{"compound": "amorphous InGaZnO₄ with a low mass density of 5.24 g cm⁻³", "system": "Ga atom (bonded to 4 O; 3.08 Å from the defect) at an O vacancy holding one H (charge +1; as H on metal; the missing O was bonded to 2 Ga and 1 Zn; nearest metals Ga at 1.9 Å, Zn at 2.7 Å, Ga at 3.1 Å, Zn at 3.2 Å and Ga at 3.3 Å)", "method": "LAK on r2SCAN geometries", "remark": "such values missed their lab check; a learned potential made the glass", "nuclear quadrupole coupling constant C_Q of ⁷¹Ga [MHz]": -20.6}